CC(O)O adsorbed on the Rh(211) surface | rev-vdW-DF2 | shortest C–Rh bond length between adsorbate and surface: 1.95 Å | shortest O–Rh bond length between adsorbate and surface: 2.12 Å | carbon–carbon bond length in the adsorbate: 1.48 Å | d_max(C-O) within the adsorbate: 1.38 Å